Compound, Space group, System, Functional, Remark, Result
moschelite (HgI), I4/mmm, at 1 GPa, r2SCAN+D3(BJ), -, hole mass (harmonic mean over directions) 0.472 m_e
Cu₂ZnSnS₃Se, C2, -, r2SCAN+D3(BJ), -, hole mass (harmonic mean over directions) 0.246 m_e
ordered W₀.₂₅Mo₀.₇₅Te₂, Imm2, +2% biaxial strain in the (010) plane, r2SCAN+rVV10, -, hole mass (harmonic mean over directions) 1.148 m_e
H₄NiO₂BrCl, Cm, -, DFT (PBE), doubtful, hole mass (harmonic mean over directions) 1.331 m_e
Y₄Sc₂InGaN₈, Cm, -2.4% biaxial strain in the (001) plane, DFT (r2SCAN), -, hole mass (harmonic mean over directions) 0.650 m_e
SnGeSSe₃, -, 2D slab, DFT (PBEsol), doubtful: the gap is so narrow that the bands may be inverted, hole mass (harmonic mean over directions) 0.352 m_e
NaAuC₂N₂, R3̄, -, DFT (r2SCAN), doubtful, hole mass (harmonic mean over directions) 0.433 m_e
ScBN2, P3m1, on the lattice of InBN2, DFT (PBEsol), -, hole mass (harmonic mean over directions) 0.921 m_e
vacancy-ordered double perovskite K₂SnBr₆, Fm3̄m, on the lattice of K2SeBr6, DFT (PBEsol), doubtful, hole mass (harmonic mean over directions) 0.938 m_e
InVC₂, R3m, -, DFT (PBEsol), doubtful, hole mass (harmonic mean over directions) 0.745 m_e
α-quartz SiO₂, P3₂21, "+1.5% biaxial strain in the (11-20) plane, other dimensions held", DFT (PBEsol), doubtful, hole mass (harmonic mean over directions) 3.665 m_e
LaY₃O₆, R3, -, DFT (PBEsol), -, hole mass (harmonic mean over directions) 1.769 m_e
BaSrZr₂O₆, Amm2, -, DFT (PBEsol), doubtful, hole mass (harmonic mean over directions) 1.296 m_e
Al₃PAs₂, Imm2, -, DFT (PBEsol), -, hole mass (harmonic mean over directions) 0.271 m_e; shear modulus (Hill average) 41.56 GPa; Young's modulus (Hill average) 105.7 GPa; Poisson's ratio (Hill average) 0.271; Vickers hardness (empirical estimate) 6.275 GPa
RbLaO₂, R3̄m, -, DFT (LDA), -, hole mass (harmonic mean over directions) 1.129 m_e
AsNbO4, Pna21, +1.6% uniaxial strain along [001], DFT (PBEsol), doubtful, hole mass (harmonic mean over directions) 4.849 m_e
CuAlBr₄, Cmmm, -, DFT (LDA), doubtful: the gap is so narrow that the bands may be inverted, hole mass (harmonic mean over directions) 1.416 m_e
TiSiO₄, P2, +3.6% biaxial strain in the (001) plane, DFT (PBE), doubtful, hole mass (harmonic mean over directions) 2.005 m_e
MgCd2SnO4, Amm2, -1% uniaxial strain along [010], optB86b-vdW, -, hole mass (harmonic mean over directions) 0.604 m_e
Al₂Ga₂P₃As, Pm, +1.6% uniaxial strain along [100], DFT (PBE), -, "hole mass (harmonic mean over directions) 0.282 m_e; energy relative to the unstrained cell 2.606 meV/atom; uniaxial stress, positive in tension 2.368 GPa"
Sb6C5O5, Cm, -, DFT (LDA), doubtful, hole mass (harmonic mean over directions) 0.857 m_e
hexagonal La₂O₃, -, -0.75% biaxial strain in the (10-10) plane, r2SCAN+D4, doubtful, hole mass (harmonic mean over directions) 1.540 m_e
In₂ScAlN₄, Pm, "+3% biaxial strain in the (100) plane, other dimensions held", DFT (PBEsol), doubtful, hole mass (harmonic mean over directions) 0.344 m_e; energy relative to the unstrained cell 25.84 meV/atom
Ag₂GaAlS₄, Aem2, -, DFT (LDA), doubtful: the gap is so narrow that the bands may be inverted, hole mass (harmonic mean over directions) 0.839 m_e
ordered Zn₀.₇₅Hg₀.₂₅S, P3m1, -, DFT (r2SCAN), -, hole mass (harmonic mean over directions) 0.512 m_e
arsenopyrite (FeAsS), -, -3% biaxial strain in the (100) plane, DFT (r2SCAN), doubtful, hole mass (harmonic mean over directions) 1.684 m_e
LaLuO₃, C2/m, +1.5% uniaxial strain along [010], DFT (PBE), doubtful, hole mass (harmonic mean over directions) 2.529 m_e
CdF₂, -, "2D slab, +2% biaxial strain in its plane", DFT (PBE), doubtful, hole mass (harmonic mean over directions) 2.979 m_e
CdMnS₂, Cm, -, DFT (PBEsol), doubtful, hole mass (harmonic mean over directions) 1.162 m_e
Sc₂InAl₂N₅, R3̄m, -2.4% biaxial strain in the (11-20) plane, DFT (PBE), -, "hole mass (harmonic mean over directions) 0.624 m_e; energy relative to the unstrained cell 18.91 meV/atom; mean in-plane stress, positive in tension -12.14 GPa"
VCoSi, F4̄3m, -3% biaxial strain in the (001) plane, DFT (PBE), -, "hole mass (harmonic mean over directions) 0.640 m_e; energy relative to the unstrained cell 27.24 meV/atom; mean in-plane stress, positive in tension -11.26 GPa"
Ba₂ZrTiO₆, P4/mmm, +2% biaxial strain in the (110) plane, DFT (PBEsol), -, "hole mass (harmonic mean over directions) 1.328 m_e; energy relative to the unstrained cell 10.87 meV/atom; mean in-plane stress, positive in tension 6.443 GPa"